First-principles data

Formula, Symmetry, System, Method, Remark, Result, experimental value
TiCrSb2, P-3m1, -, PET-OMat-S (machine-learned potential), -, Hill-averaged shear modulus GH 41.27 GPa; Hill Young's modulus EH 105.1 GPa; stiffness matrix element C11 122.9 GPa; stiffness matrix element C12 59.78 GPa; stiffness matrix element C13 63.72 GPa; stiffness matrix element C33 86.21 GPa, -
(11-20) CdHgSTe surface, R3m, 6.6-Å-thick slab, GGA-PBEsol, -, CBM depth below vacuum 4.36 eV, -
B2 CoAl, Pm-3m, "(110) surface, 10.0 Å film", GGA-PBEsol, -, mean nearest-neighbor separation 2.422 Å; film thickness (nucleus to nucleus) 8.226 Å; shortest interatomic distance 2.380 Å, -
Mg2Zn2S3Se, Cm, "point defect Ga_Zn (site 2 of 2), doped with 25% gallium, biaxially strained by +1.6% in the ordered crystal's own (10-10) plane", GGA-PBEsol, -, calculated maximum gap around the Fermi energy 1.010 eV; calculated ε(lowest unoccupied) − ε(highest occupied) 0.000 eV, -
Ta4GeC3, P-43m, "point defect V_Ta^×, 64-site supercell", r²SCAN, -, average nearest-neighbor outward relaxation at the defect site 0.195 Å; largest displacement of a host atom 0.363 Å, -
MnCoB2, Pmn2_1, -, GGA-PBE, -, calculated band gap Eg 0.00 eV, -
(11-20) InGaPAs surface, R3m, 10.4-Å-thick slab, GGA-PBE, -, calculated band gap Eg 0.99 eV, -
Sb3GaSeS3Te2, Cm, "sheet, 1 layer", r²SCAN+D3(BJ), doubtful, IP 5.77 eV, -
3R-molybdenum disulphide, -, "freestanding sheet, 4L", LDA, -, calculated band gap Eg 0.80 eV, -
AlSb (aluminum antimonide), -, "(1 1 0) surface, 6.5-Å-thick slab", LDA, -, workfunction 5.15 eV, "work function 4.86 eV (single crystal, (110) face, p-type, cleaved facet)"
BiSb (bismuth antimonide), P2_1/m, "(0 1 0) surface, 11.2-Å-thick slab", PET-OMat-S (machine-learned potential), -, surface energy σ 0.53 J m⁻², -
ZnZrO3 (zinc zirconate), R3c, "point defect Zr_Zn^×, 40-site supercell", PBE0@PBE, -, calculated maximum gap around the Fermi energy 5.239 eV; calculated ε(lowest unoccupied) − ε(highest occupied) 1.224 eV, -